Computed values

ZrCo3B [Pm-3m]; HSE12s (remark: without LO-TO splitting); top optical phonon: 675 cm-1
Zr3CoNi2Zn3 [P-62m]; PBEsol (remark: without LO-TO splitting); top optical phonon: 235 cm-1
CuH2N [P-421m]; r2SCAN+D3(BJ); volume: 7.4 Å³/atom
In3Al2As2P3 [Imm2]; r2SCAN; volume: 24.5 Å³/atom
YAl2Ge2 [P-3m1]; SevenNet-0 (machine-learned potential); lowest optical phonon at the zone centre (negative if imaginary): 61.68 cm⁻¹
Ca5VO6 [C2/m]; HSE06 (remark: not the ground state); net moment: 0.25 μB/atom
TlAsTe2 [R3m]; PBEsol; elastic constant C44: 24.00 GPa; Poisson's ratio (Hill average): 0.282; longitudinal speed of sound in a polycrystal: 2.964 km/s; transverse speed of sound in a polycrystal: 1.634 km/s; elastic Debye temperature: 175.2 K
ordered Ga0.25Al0.75N [C2/m], -3% biaxial strain in the (001) plane, other dimensions held; r2SCAN; energy relative to the unstrained cell: 36.26 meV/atom; mean in-plane stress, positive in tension: -24.01 GPa
GeSb2STe3 [R3m]; r2SCAN (remark: doubtful: it includes the strain energy of another functional's geometry); energy of formation: -0.13 eV/atom
BaMgAg2 [R-3m]; PBEsol; density of states within about 0.2 eV of the Fermi level: 0.533 states/eV per atom; mean Fermi velocity: 5.952 10⁵ m/s; shear modulus (Hill average): 17.70 GPa; Young's modulus (Hill average): 45.66 GPa; elastic constant C11: 75.17 GPa; elastic constant C12: 32.23 GPa
In2Ga3P3Se3 [Pmm2]; MACE-MPA-0 (machine-learned potential); energy of formation: -0.45 eV/atom
K2TiRuC6 [Fm-3m], on the lattice of K2TiRuO6; HSE06; density of states within about 0.2 eV of the Fermi level: 0.346 states/eV per atom
RbScO2 [P63/mmc], at 4.5 GPa; r2SCAN; lowest optical phonon at the zone centre (negative if imaginary): 76.34 cm⁻¹
MgTiRuIr [F-43m], +2% biaxial strain in the (111) plane, other dimensions held; r2SCAN; lowest optical phonon at the zone centre (negative if imaginary): 148.2 cm⁻¹
kesterite Ag2ZnSnTe4, +1.5% biaxial strain in the (001) plane; SOGGA (remark: without LO-TO splitting); top optical phonon: 179 cm-1
K2MoF5 [P4/mmm]; PBEsol (remark: not the ground state; doubtful: two programs disagree under PBEsol); energy of formation: -2.48 eV/atom